{"compound": "ordered Mg₆ZnIn₁.₅Ga₀.₅", "space_group": "P6̄", "method": "vdW-DF-C09", "remark": "doubtful: it includes the strain energy of another functional's geometry", "energy relative to the composition-weighted average of Mg₆ZnGa₂ and Mg₆ZnIn₂ in their P6̄2m forms [meV atom⁻¹]": 0.024}